At the r2SCAN level, rhombohedral Mg3Zn2O4 [R-3m] (spin polarization neglected) shows a volume of 11.0 Å³/atom.
According to r²SCAN+rVV10, harmonic, Ni4Co3V9B18N18Cl32 [P3m1] has a lowest optical phonon at Γ (negative if imaginary) by r2SCAN of 1 cm⁻¹, a highest phonon at Γ without the LO shift by r2SCAN of 1514 cm⁻¹, a lowest phonon among the waves that double the cell (negative if imaginary) by r2SCAN of -2 cm⁻¹ and a top of the phonon spectrum by r2SCAN of 1602 cm⁻¹.
According to diffusion Monte Carlo on cohesion (with LDA's fixed nodes), magnesium metasilicate ilmenite has a cohesive energy by diffusion Monte Carlo of 5.93 eV per atom.
At the r2SCAN level, In4C3PH11F12 [Cm] shows a density of 3.53 g/cm³, an energy above competing phases of 30 meV/atom and a cohesive energy of 3.86 eV/atom.
According to r2SCAN, cubic Co5Ga8 [Pm-3m] (remark: the magnetic order is undecided) has a largest atomic moment of 1.02 μB, a magnetisation of 0.07 T and a size of the spin polarisation at Fermi level of 8 %.
At the r²SCAN+rVV10 level, monoclinic CoSb2Te5 [C2/m] shows a volume of 29.3 Å³/atom.
According to r²SCAN+rVV10, monoclinic CuSn3As5 [Cm] has a net magnetic moment of 0.00 μB/atom.
According to r2SCAN, tetragonal ZrTi2N4 [P4122] has a net magnetic moment of 0.00 μB/atom.
At the r2SCAN level, trigonal NiSi5 [P-3m1] shows a theoretical band gap of 0.00 eV.
At the HSE06 level, triclinic RbK7SrMgW4ReO20(AsO4) [P1] (spin polarization neglected) shows a theoretical band gap of 4.20 eV.
According to DD-r²SCANH with spin-orbit coupling, monoclinic SbAsTe2Se [C2/m] has an excess of the least direct gap over the band gap by DD-r2SCANH of 0.17 eV.
At the r2SCAN level, tetragonal Mn4Rh3Pt [P4/mmm] shows a density of 10.63 g/cm³, an energy above competing phases of 16 meV/atom, a cohesive energy of 4.87 eV/atom and a states at Fermi level of 0.69 per eV per atom.